Calculated properties

With r2SCAN+D4, we obtain for monoclinic TaSe2Br2 (space group C2/m, No. 12) a mass per unit volume of 6.35 g/cm^3.
With hybrid DFT (HSE06), we obtain for orthorhombic WMoTe4 (space group Pnma, No. 62) a calculated bandgap energy of 1.10 eV.
Calculations on tetragonal CsTi6Ru8Os8Al8As2 (space group P4/mmm, No. 123) with DFT (r2SCAN) yield a Wulff shape flatness of 6.79, a Wulff area ratio A_{hkl}/A_total for the dominant form of 78 %, an average surface energy of the equilibrium crystal shape of 0.74 J m⁻², an E_f of a 5 nm nanoparticle of -0.489 eV per atom and a sphericity Ψ of the equilibrium particle shape of 0.54.
Calculations on Gd13Sc3O24 (space group R-3) with DFT (r2SCAN) yield a shear modulus G of 60 GPa and a Young's modulus (Y) of 159 GPa.